First-principles data

According to MACE-MPA-0 (machine-learned potential), Cu4 Ni5 in I4/mmm, no. 139 has a bulk modulus of 162 GPa.

At the r²SCAN level, Sn incorporated on the In sublattice in Ti₂InN MAX phase (sublattice concentration 1/8) shows a substitution energy of 0.11 eV.

At the MGGAC level, F6 Pb1 Sr2 in Immm, no. 71 shows a mean electron mass of 0.84 m_e.

According to HSE, a neutral missing Pd atom in As1 Ba2 Ga1 Pd6 in R3̄m, no. 166 (30-atom supercell, referenced to the pure elements) (remark: doubtful: it includes the strain energy of another functional's geometry) has a defect formation energy of 1.20 eV.

At the GGA-PBEsol level, Mn2Fe2Pt4Ni5 in Cm shows a density of states within about 0.4 eV of the Fermi level of 0.954 states/eV per atom, a spin polarisation near the Fermi level of -12.48 %, a largest spin moment on one atom of 3.274 μB and an energy of mixing from Fe4Pt4Ni5 and Mn4Pt4Ni5 in the I4/m structure of -0.301 meV/atom.

According to HSE, Hg1 In1 P1 Se1 in R3m, no. 160 has a lattice constant a of 4.238 Å, a lattice constant c of 21.09 Å, a density of 6.460 g/cm³, a mean distance to the nearest neighbour of 2.541 Å and a shortest distance between two atoms of 2.486 Å.

According to GGA-PBEsol, Ga1 H1 O3 S1 in P1̄, no. 2 has a mean electron mass of 0.98 m_e.

According to HSE, As6 La1 Y5 in C2/m, no. 12 has a calculated band gap of 0.00 eV.

At the mBEEF level, Hf1 P2 Sc2 in P4/mbm, no. 127 shows a density of states within about 0.2 eV of the Fermi level of 0.758 states/eV per atom.

At the r²SCAN+D3(BJ)-ATM level, a neutral Al-on-Cu antisite in Ti3CuAl2 in P2/m (24-atom cell, from the pure elements) shows a defect formation energy of -0.80 eV.

At the GGA-PBEsol level, Ga1 Mg1 Nb1 Os1 in F4̄3m, no. 216 (remark: without LO-TO splitting) shows a top optical phonon of 332 cm-1.

At the r²SCAN level, the (112̄0) surface plane of ordered PbS₀.₂Te₀.₈ in R3̄m, no. 166 (film 9.0 angstroms in thickness) shows a calculated smallest direct gap of 1.355 eV.

At the r²SCAN+rVV10 level, a neutral Mo vacancy (site 1 of 3) in TaMo3S7Te in P3m1 (36-atom cell, from the pure elements) shows a defect formation energy of 4.11 eV.

At the PET-MAD-S 1.6 (machine-learned potential) level, Li2 Pb2 S3 in C2/m, no. 12 shows a volume of 23.3 Å³/atom.

According to vdW-DF-C09, Pb incorporated on the In sublattice (6-fold site) in brownmillerite barium indate (sublattice concentration 1/8) (remark: doubtful: it includes the strain energy of another functional's geometry) has a substitution energy of 1.99 eV.

At the HSE level, Ca1 H1 N1 Sr1 in Imma, no. 74 shows a volume of 18.0 Å³/atom.

At the SevenNet-0 (machine-learned potential) level, ordered Cs₀.₅Rb₁.₅Cd₂OSe₂ in P1, no. 1 shows a shear modulus (Hill average) of 9.71 GPa, a Young's modulus (Hill average) of 25.06 GPa, a highest zone-centre vibration of the computed cell of 476.6 cm⁻¹, an energy of mixing from Cs2Cd2OSe2 and Rb2Cd2OSe2 in the C2/m structure of 1.591 meV/atom, a Poisson's ratio (Hill average) of 0.290 and a longitudinal speed of sound in a polycrystal of 2.629 km/s.

At the rVV10 level, Pt incorporated on the Ag sublattice in silver tricyanomethanide (AgC₄N₃) in Ima2, no. 46 (sublattice concentration 1/6) shows a net spin moment of the cell of 1 μB and a largest spin moment on one atom of 0.372 μB.

According to r²SCAN+rVV10, a neutral Cr vacancy in W2CrSe4Te2 in P3m1 (36-atom cell) (remark: doubtful: the moment doesn't fit the electron count, so bands are partly filled on this k-mesh) has a net spin moment of the cell of 6.99 μB and a largest spin moment on one atom of 2.853 μB.

According to r²SCAN, FrCuF3 in I4/mcm has a volume of 17.4 Å³/atom.

At the r²SCAN level, Al2 Mg3 Tl4 in C2/m, no. 12 shows a density of 7.375 g/cm³, a mean distance to the nearest neighbour of 2.955 Å, a lattice constant a of 11.08 Å, a lattice constant b of 5.114 Å, a lattice constant c of 9.086 Å and a β of the conventional cell of 124.3 °.

According to MS-PBEl, Au incorporated on the Ni sublattice in Mg1 Ni1 Si1 in P4/nmm, no. 129 (sublattice concentration 1/8) (remark: doubtful: it includes the strain energy of another functional's geometry) has a substitution energy of 0.71 eV.

At the r²SCAN+D3(BJ)-ATM level, the (1 1 0) surface plane of Al2 Au8 Y1 in C2/m, no. 12 (film 12.1 angstroms in thickness) shows a work function of 4.74 eV.

At the PET-MAD-S 1.6 (machine-learned potential) level, the (0 0 1) surface plane of Pt3 Ti2 in Cmcm, no. 63 (film 6.9 angstroms in thickness) shows a surface energy of 1.57 J/m2.

At the GGA-PBEsol level, As1 Ba1 Cu1 in P2₁3, no. 198 shows an elastic constant C44 of 29.69 GPa, a Poisson's ratio (Hill average) of 0.347, a longitudinal speed of sound in a polycrystal of 3.495 km/s, a transverse speed of sound in a polycrystal of 1.691 km/s and an elastic Debye temperature of 195.7 K.

According to GGA-PBEsol, Ga1 La1 Ni1 in P6₃/mmc, no. 194 has a density of states within about 0.2 eV of the Fermi level of 0.896 states/eV per atom, an elastic constant C11 of 100.4 GPa, an elastic constant C12 of 112.5 GPa, an elastic constant C13 of 67.27 GPa, an elastic constant C33 of 64.92 GPa and an elastic constant C44 of 8.39 GPa.

According to r²SCAN, B8 Cr1 W7 in C2, no. 5 has a volume of 10.1 Å³/atom.

According to GGA-PBEsol, GaAl3N2SbAs in Cm has a volume of 17.1 Å³/atom.

According to SevenNet-0 (machine-learned potential), a neutral Au antisite on the Ga site in Au1 Ga3 Mg3 Pd2 in P6̄2m, no. 189 (27-atom supercell, referenced to the pure elements) has a defect formation energy of -0.11 eV.

According to GGA-PBEsol, Be incorporated on the Mg sublattice in magnesium tetraboride (MgB₄) in Pnma, no. 62 (sublattice concentration 1/8) has a substitution energy of 1.53 eV.

According to r²SCAN, a neutral missing Ru atom (site 3 of 7) in Nb2 Ru7 Ta2 Ti3 in Pm, no. 6 (28-atom simulation cell) has a mean outward shift of the defect site's first shell of neighbours of -0.026 Å and a largest shift of a host atom of 0.123 Å.

According to optB88-vdW, Al incorporated on the Zn sublattice in Sr4 Zn1 in Pm3̄m, no. 221 (sublattice concentration 1/8) has a density of states within about 0.4 eV of the Fermi level of 1.260 states/eV per atom.